First-principles data

TiW [Pm-3m]; TM; ΔHf 0.1 eV/atom
CaPb₂Te₃ [Immm]; SevenNet-0 (machine-learned potential); ΔHf -0.8 eV/atom
HgCu2SbS4 [I-42m]; WC; ΔHf -0.2 eV/atom
MnPtNi₂ [I-4m2]; RPA@PBEsol (remark: not the ground state; doubtful: it includes the strain energy of another functional's geometry); ΔHf -0.2 eV/atom
V₂RuPt [Pmmm], superlattice period 2 + 2; PBEsol; ΔHf -0.3 eV/atom
α-AgGaO₂; PBEsol; ΔHf -1.3 eV/atom
Hf₂AuAl [I4/mmm]; PBEsol; ΔHf -0.4 eV/atom
La₂Cu₂Zn₄SiGe [Pmm2], superlattice period 1 + 1; AM05 (remark: doubtful: it includes the strain energy of another functional's geometry); ΔHf -0.4 eV/atom
Ti₂GaO [P6₃/mmc]; LDA (remark: doubtful: it includes the strain energy of another functional's geometry); ΔHf -1.7 eV/atom
TiFe₂Ga [P4/mmm]; PBEsol; ΔHf -0.4 eV/atom
Fe2CuCo2NiCdGa [Pmm2], 3 + 3 superlattice; PBEsol; ΔHf 0.0 eV/atom
Nb2Ru4TiAl [P4/mmm], 2 + 2 superlattice; PBEsol; ΔHf -0.5 eV/atom
CsKCAs₂ [C2/m], superlattice period 2 + 2; r²SCAN; ΔHf -0.1 eV/atom
Rb₂Al₂BiAsH₂ [Pm], superlattice period 3 + 3; HSE06; ΔHf -0.4 eV/atom
HgGeBiSb [P-4], 2 + 2 superlattice; PBEsol; ΔHf 0.2 eV/atom
Ti2TaMoCu2 [P21/m], 2 + 2 superlattice; MS0 (remark: doubtful: it includes the strain energy of another functional's geometry); ΔHf -0.2 eV/atom